Within optB88-vdW, LiMgPt4 (P-6) (remark: doubtful: it includes the strain energy of another functional's geometry) is found to have a formation enthalpy of -0.51 eV atom⁻¹.